Calculations on orthorhombic WReOs2 (Cmcm, no. 63) with r2SCAN yield a volume of 14.6 Å³ per atom. With r2SCAN+rVV10, we obtain for trigonal RbHf12B16Bi7 (P3m1, no. 156) (remark: with spin-orbit coupling) an energy relative to competing phases of 61 meV per atom. Calculations on ZnMoSi2N4Cl2 (Pc) with HSE06 yield a calculated minimum vertical gap between the valence and conduction bands of 2.53 eV, a calculated band gap including spin-orbit coupling of 2.32 eV, a mass per unit volume of 3.34 g cm⁻³ and an energy relative to competing phases of 5 meV per atom. With r2SCAN, we obtain for the (10-10) surface of Mo6C5 (P63/mmc) a work function φ of 5.00 eV.